Task: estimate the DFT (r2SCAN) result for MgNi3N (Pm-3m).
Answer: CIELAB lightness 68, colour parameter a* 9, colour coordinate b* -10 and C*ab 13

Q: What does DFT (r2SCAN) give for VMnRuPt (Pmmm)?
A: The CIELAB lightness is 82, the colour parameter a* is 0.00, the colour coordinate b* is -4 and the C*ab is 4.

Task: estimate the DFT (r2SCAN) result for Nb12IrPt3 (Pmmm).
Answer: CIELAB lightness 85, colour parameter a* -2, colour coordinate b* -1 and C*ab 2

Task: estimate the DFT (r2SCAN) result for Ag4ZnGa4 (I4/mmm).
Answer: CIELAB lightness 92, colour parameter a* 0.00, colour coordinate b* 1 and C*ab 1